Simulation summary

1. Li2ReCl6 [No. 58]: r2SCAN meta-GGA calculated smallest valence-to-conduction band separation at the same k-point 1.95 eV, calculated band gap with SOC 1.75 eV
2. CdFeF5 [No. 15]: HSE06 hybrid DFT calculated smallest valence-to-conduction band separation at the same k-point 4.57 eV
3. MgV2O4 [Pbcm]: r²SCAN+U calculated smallest valence-to-conduction band separation at the same k-point 1.33 eV
4. HgInSBr [No. 156]: HSE06 hybrid DFT calculated smallest valence-to-conduction band separation at the same k-point 1.97 eV, calculated band gap with SOC 1.95 eV, calculated minimum direct band gap with spin-orbit coupling 1.95 eV
5. BaGaH5 [No. 4]: GW (G₀W₀@r²SCAN) calculated smallest valence-to-conduction band separation at the same k-point 5.63 eV, renormalisation factor Z at the valence-band maximum 0.78, CBM quasiparticle weight Z 0.83, calculated band gap with SOC 5.31 eV, calculated minimum direct band gap with spin-orbit coupling 5.63 eV
6. C13H7Cl3O2 [P-1]: r²SCAN+rVV10 calculated smallest valence-to-conduction band separation at the same k-point 3.50 eV
7. Ca2ZnP2 [No. 36]: HSE06 hybrid DFT calculated smallest valence-to-conduction band separation at the same k-point 2.00 eV, calculated band gap with SOC 1.71 eV
8. Rb2MgNiF6 [No. 123]: r²SCAN+U calculated smallest valence-to-conduction band separation at the same k-point 5.37 eV
9. NaAgZn2F6 [No. 15]: HSE06 hybrid DFT calculated smallest valence-to-conduction band separation at the same k-point 4.29 eV, calculated band gap with SOC 4.16 eV
10. Bi2CuTaO6 [No. 14]: r2SCAN meta-GGA calculated smallest valence-to-conduction band separation at the same k-point 1.90 eV, calculated band gap with SOC 1.30 eV
11. KCdRuCl6 [No. 149]: HSE06 hybrid DFT calculated smallest valence-to-conduction band separation at the same k-point 2.06 eV
12. RbVOF4 [No. 14]: HSE06 hybrid DFT calculated smallest valence-to-conduction band separation at the same k-point 5.44 eV, calculated band gap with SOC 5.44 eV
13. Nd4Ge3S12 [No. 161]: HSE06 hybrid DFT (remark: 4f levels left out) calculated smallest valence-to-conduction band separation at the same k-point 3.00 eV [experimental value: band gap = 2.62 eV (trigonal)]
14. NaInF4 [No. 144]: HSE06 hybrid DFT calculated smallest valence-to-conduction band separation at the same k-point 6.56 eV, calculated band gap with SOC 6.57 eV
15. CsPbI2F [P4/mmm]: HSE06 hybrid DFT calculated smallest valence-to-conduction band separation at the same k-point 2.20 eV, calculated band gap with SOC 1.13 eV, calculated minimum direct band gap with spin-orbit coupling 1.13 eV
16. LaTaN2S [P4mm]: HSE06 hybrid DFT calculated smallest valence-to-conduction band separation at the same k-point 1.62 eV, calculated band gap with SOC 1.60 eV, calculated minimum direct band gap with spin-orbit coupling 1.60 eV